First-principles data

| Crystal | Symmetry | System | Method | Remark | Formation enthalpy [eV] |
|---|---|---|---|---|---|
| monoclinic P1 Pt8 Y2 | Cm | neutral interstitial N, 33-atom cell, chemical potentials of the pure elements | HSE06 | doubtful: it includes the strain energy of another functional's geometry | 1.68 |
| cubic Au3 Na1 Te4 Zr1 | P-43m | neutral Na monovacancy, 36-atom cell, chemical potentials of the pure elements | AM05 | doubtful: it includes the strain energy of another functional's geometry | 1.32 |
| LaCoIrGe2 | I-4m2 | neutral Ge interstitial, 25-atom cell, from the pure elements | PBEsol | - | 2.81 |
| cubic Li9 N1 S3 | Pm-3m | neutral antisite N on the S sublattice, 52-atom cell, chemical potentials of the pure elements | r²SCAN+D4 | - | 4.98 |
| tetragonal Cu2 O8 Sr5 | I4/mmm | neutral O monovacancy, 45-atom cell, chemical potentials of the pure elements | PBEsol | doubtful | 2.44 |
| trigonal Cu2 Ni1 | P-3m1 | neutral antisite Cu on the Ni sublattice, supercell size: 27 atoms, chemical potential limit: Cu-rich | r²SCAN+rVV10 | - | -0.02 |
| triclinic Cd1 I4 S8 Sb6 | P-1 | neutral antisite Cd on the I sublattice (3-fold site), 38-atom cell, chemical potentials of the pure elements | LDA | doubtful: it includes the strain energy of another functional's geometry | 2.81 |
| cubic Ag1 Ga1 La1 Sc1 | F-43m | neutral antisite Sc on the La sublattice, 32-atom cell, chemical potentials of the pure elements | r²SCAN | - | -0.19 |
| tetragonal ordered Mg0.5Zn0.5Sc | P4/mmm | neutral antisite Sc on the Mg sublattice, 32-atom cell, chemical potentials of the pure elements | HSE06 | doubtful: it includes the strain energy of another functional's geometry | 0.65 |
| rhombohedral ordered Ta0.5Nb0.5C | R3m | neutral Nb monovacancy, 28-atom cell, chemical potentials of the pure elements | SCAN | doubtful: it includes the strain energy of another functional's geometry | 5.96 |
| BaSrGe2 | Pmc21 | neutral Ba vacancy, 32-atom cell, from the pure elements | N12 | doubtful: it includes the strain energy of another functional's geometry | 2.17 |
| monoclinic In2 Nb1 S6 Ta2 | C2 | neutral In monovacancy, 33-atom cell, chemical potentials of the pure elements | PBEsol | - | 0.18 |